First-principles data

Q: What does LAK on r2SCAN geometries give for a Ga atom (bonded to 4 O; 3.84 Å from the defect) at an O vacancy holding one H (charge -1; as H on metal; the missing O was bonded to 4 Zn; nearest metals Zn at 1.8 Å, Zn at 1.9 Å, Zn at 2.1 Å, Zn at 2.1 Å and Ga at 3.5 Å) in amorphous In-Ga-Zn oxide (In:Ga:Zn = 5:1:6) (remark: such values missed their lab check; a learned potential made the glass; it may ionize in a larger cell; metals trap two of the electrons, and in HSE06 such forms are almost never as stable as charge +1)?
A: The C_Q (e²qQ/h) of ⁷¹Ga is 7.6 MHz.

Q: What does r2SCAN+rVV10 on r2SCAN geometries give for an extra Sn atom in organosilicate glass (SiCOH) with one methyl group to each Si (in charge state +2, EF = (E_VBM + E_CBM)/2, averaged over the most favourable site per cell) (remark: not checked against measurements; the glass is a bond-switching model)?
A: The dissolution energy relative to bulk Sn is 3.97 eV and the E_sol vs. isolated Sn atom is 0.58 eV.